Simulation summary

| compound | space group | system | method | remark | result |
|---|---|---|---|---|---|
| Ga19Pb2N9P12 | P1, No. 1 | far pair | PBEsol | doubtful: the cells may differ in a second way, such as a distortion that only some of them made, so their differences needn't come from the stated change | E_int of the pair (< 0 for attraction) -0.281 eV |
| MgZn3Te4 | - | (11-20) film, about 11 Å thick, with Se for the outermost Te | HSE06 | - | calculated smallest direct gap 2.945 eV |
| YCo2Ge2(1 0 0) | I4/mmm, No. 139 | 5.8 Å film | r²SCAN+rVV10 | - | surface energy 2.24 J/m² |
| La2NiAgZn | P21/m | - | PBEsol | - | average DOS within approximately ±0.4 eV of the Fermi level 0.793 states/eV per atom; G_VRH 14.63 GPa; Young's modulus E in the Hill approximation 40.55 GPa; Poisson's ratio ν_H in the Hill approximation 0.386 |
| Heusler ThAu2In(1 1 0) | - | 5.0 Å film | r²SCAN+SOC | doubtful | average DOS within approximately ±0.2 eV of the Fermi level 0.649 states/eV per atom |
| GeSi3 | P3m1 | - | TPSSh | - | calculated max. energy gap near E_F 0.923 eV; calculated highest occupied to lowest unoccupied eigenvalue gap 0.923 eV |
| ordered Sc0.625In0.25Al0.125N | P2/m, No. 10 | neutral hydrogen at an interstitial site (H_i), 32-atom cell, from the pure elements | PBEsol | - | defect formation energy 1.15 eV |
| GeBiGaTe4 | R3m, No. 160 | two-dimensional structure, 2 layers | LDA | - | average DOS within approximately ±0.2 eV of the Fermi level 0.243 states/eV per atom |